DFT results

compound & space group & case & theory & computed band gap [eV] \\
\hline
Cs2Al2As2S & C2/m & at 6 GPa & WC & 1.39 \\
Zr₂CO & R3̄m & +1% uniaxial strain along [0001], other dimensions held & HISS+SOC & 0.00 \\
ordered In₀.₅Al₁.₅BAs₃ & P3m1 & on the lattice of InAl3B2P6 & sX-LDA & 0.00 \\
Li₄CuNI₂ & Immm & - & DFT-LDA & 1.14 \\